Q: What does DFT (PBEsol) give for K substituting for Si in 4H-SiC (4H polytype, quasi-cubic (k) Si site, charge +1, 2 unpaired electrons) (remark: from a small supercell, whose images affect the defect strongly)?
A: The d(K–C) for the 2 closest C atoms is 2.33 Å, the K–C bond-stretching force constant (2 nearest C neighbours) is 5.9 eV/Å², the d(K–C) for the 3rd nearest C atom is 2.33 Å, the K–C stretching force constant for the 3rd nearest C atom is 5.4 eV/Å², the distance between K and its 4th closest C neighbour is 2.38 Å and the bond-stretching force constant k between K and its 4th closest C atom is 5.0 eV/Å².